Simulation summary

decomposition of adsorbed Ru(acac)3 to adsorbed Ru(acac)2 and adsorbed acetylacetonate on the ruthenium (10$\bar{1}$5) surface precovered with 8.9 hydrogen atoms per square nanometer, 1.69 nm² cell, acac: acetylacetonate; rev-vdW-DF2; Ru-O bond length in the transition state (breaking bond) 2.81 Å; ν‡ (magnitude of the imaginary frequency, fixed slab) 83 cm-1; Bader charge on the adsorbate in the transition state (net) -1.47 e; zero-point vibrational energy correction to the forward reaction barrier -0.04 eV